With GGA-PBEsol, we obtain for LaSmMn$_{2}$Ga$_{2}$ [P4mm, no. 99] (1/1 superlattice) an E$_{f}$ of -0.19 eV per atom.
With GGA-PBEsol, we obtain for CaYSeS [P4/mmm, no. 123] (3/3 superlattice) an E$_{f}$ of -2.05 eV per atom.
Calculations on Ru4SiGe [P21/c] (2 + 2 superlattice) with GGA-PBEsol yield an E$_{f}$ of -0.28 eV per atom.
Calculations on Li4ReWS6 [R-3] (1 + 1 superlattice) with PET-OMat-S (machine-learned potential) yield an E$_{f}$ of -0.76 eV per atom.
Calculations on Ti2ZnCdMg4 [P4/mmm] (1 + 1 superlattice) with HSE06 (remark: not the ground state; doubtful) yield an E$_{f}$ of 0.00 eV per atom.
With MACE-MPA-0 (machine-learned potential), we obtain for Zr$_{3}$Ta$_{3}$AlIr [R32, no. 155] (2/2 superlattice) an E$_{f}$ of -0.26 eV per atom.
With PET-OMat-S (machine-learned potential), we obtain for Hf$_{2}$RuRh [P4/mmm, no. 123] (4/4 superlattice) an E$_{f}$ of -0.81 eV per atom.
Calculations on V$_{5}$Pd [P4/mmm, no. 123] with r²SCAN yield an E$_{f}$ of -0.10 eV per atom.